First-principles data

formula; space group; theory; shear modulus [GPa]; Young's modulus of elasticity [GPa]
Ti8SnO; C2221; r2SCAN meta-GGA; 55; 142
Ba1 Hf15 O31; P1, #1; r2SCAN meta-GGA; 84; 220
Fe1 P1 Re1; Pnma, #62; r2SCAN meta-GGA; 176; 444
delta′-dititanium nitride; I41/amd, #141; r2SCAN meta-GGA; 115; 287
Ta3Co2Au3; P2/m; r2SCAN meta-GGA; 49; 136
CaZr20Nb6N27; R-3m; r2SCAN meta-GGA; 150; 378
Hf6 N9 Na2 Tl1; P-31m, #162; DFT (PBEsol); 79; 199
Ge1 In4 Mg2 Na8 S11 Se4 Sn1 Te1; P1, #1; r2SCAN meta-GGA; 12; 31
LiNi4Zn4GaGe2; Imma; r2SCAN+rVV10; 52; 137
NiCo4Te10; C2/m; r2SCAN meta-GGA; 19; 49
Al5 Ga3 O12; Cm, #8; r2SCAN meta-GGA; 100; 255
WMoTe4; P-6m2; r2SCAN+rVV10; 31; 74
orthorhombic LuFeO3; -; r2SCAN+U; 92; 238
Li2 O9 Ti4; P-3c1, #165; r2SCAN meta-GGA; 48; 125
yttrium sulfate (Y2(SO4)3); R-3c, #167; r2SCAN meta-GGA; 19; 49
Ge1 Mn4 Si3; R3, #146; r2SCAN meta-GGA; 100; 250
F3 H4 Mg1 N1; I4/mcm, #140; r2SCAN meta-GGA; 46; 114
TaGaSi; Fdd2; r2SCAN meta-GGA; 113; 277
Al4 Co1 Ga1 Zr1; P4/mmm, #123; r2SCAN meta-GGA; 84; 205
O19 Ti10; C2/m, #12; r2SCAN meta-GGA; 65; 175
Al1 As1 In1 Sb1; R3m, #160; r2SCAN+rVV10; 30; 77
CuAlBr4; Pnma; r2SCAN+rVV10; 8; 20
alpha-trititanium pentoxide; -; r2SCAN meta-GGA; 68; 183
Bi4 S3 Se3; Pmc21, #26; r2SCAN+rVV10; 17; 44